Computed values

Q: What does PBEsol give for Pd₄Au₄Ge (space group I4/mmm)?
A: The bulk modulus is 175 GPa.